According to r²SCAN+rVV10, orthorhombic Rb2PdBr2Cl2 [Pmm2] has a ΔEf of -1.50 eV per atom.

According to DFT (r2SCAN), orthorhombic BaTiS3 (barium titanium sulfide) [Cmc2_1] has an electron density-of-states effective mass of 0.52 m₀, an effective density of states in the conduction band at 300 K of 9.5e+18 cm^-3, a ΔE to next CB of 1.15 eV, a hole eff. mass of 0.75 m₀, a hole density-of-states effective mass of 0.76 m₀ and an effective valence band density of states (300 K) of 1.7e+19 cm^-3.

At the DFT (r2SCAN) level, tetragonal MgRhIr2B [P4/mmm] shows a real part ε1 of the complex permittivity for 633 nm light of 8.9 and a dielectric loss factor ε″ at 633 nm wavelength of 25.

At the DFT (r2SCAN) level, tetragonal Mn2RhAuN [P4/mmm] shows an average partial charge on manganese by Bader partitioning of 1.09 e, an average partial charge on rhodium by Bader partitioning of 0.13 e, an average partial charge on gold by Bader partitioning of -0.87 e and an average partial charge on nitrogen by Bader partitioning of -1.44 e.

At the DFT (r2SCAN) level, orthorhombic Ag5PSe4Cl2 [Amm2] shows an electron density-of-states effective mass of 0.21 m₀, an effective density of states in the conduction band at 300 K of 2.5e+18 cm^-3, a ΔE to next CB of 1.27 eV, a hole eff. mass of 1.1 m₀, a hole density-of-states effective mass of 2.6 m₀ and an effective valence band density of states (300 K) of 1.1e+20 cm^-3.

According to r²SCAN+U, RaYCuFeO5 [P4mm] has an absolute value of the spin moment μS at the Cu site (SOC included) of 0.58 μ_B and an absolute value of the spin moment μS at the Fe site (SOC included) of 3.71 μ_B.

At the DFT (r2SCAN) level, LiPN2 [I-42d] shows a principal EFG component Vzz at the N site of 5.63 ×10²¹ V/m², an EFG asymmetry (N) of 0.49, a magnitude of CQ(N) of 2.78 MHz and a N NQR frequency ν_NQR (highest line) of 2.42 MHz.

At the r²SCAN + spin-orbit coupling level, CdAt2 [P-3m1] shows a spin-splitting energy ΔE (VB) of 0.00 meV, a linear-in-k valence-band spin-splitting parameter of 0.00 eV Å, an energy separation of the spin-split conduction bands of 0.00 meV and a spin-splitting parameter α of the conduction band of 0.00 eV Å.